{"compound": "a-SiO2 with OH coverage of 4.1 nm⁻²", "system": "C atom (in C11H24N3Zr; bonded to 3 H and N; C-N 1.47 Å; one of 4 alike) of reacted ZrCp(NMe2)3 (turned into C11H24N3Zr (with H from the slab, on O)), coverage 0.69 per nm²", "method": "r2SCAN on r2SCAN+rVV10 geometries", "remark": "one small patch, and a learned potential made the glass; the surface is metastable, as it has a lower form; other products may be lower", "Bader charge of C (ground state) [e]": 0.39, "Bader charge of C (with the core hole, counting its charge) [e]": -0.77, "adsorbate's gain of Bader electrons with the core hole (which overstates the charge transfer)": 0.03, "range of the initial-state C 1s shifts over the like atoms (highest less lowest) [eV]": 0.26}